DFT results

* CuInO(AsO₄) in Pnma, orthorhombic: r2SCAN+rVV10 crystallographic density D_x 5.50 g/cm3, signed distance to the hull of all other phases (positive above) 49 meV atom⁻¹, cohesive energy 4.41 eV per atom
* CuZr2MoN4 in Cm, no spin: r²SCAN crystallographic density D_x 6.64 g/cm3, cohesive energy 6.09 eV per atom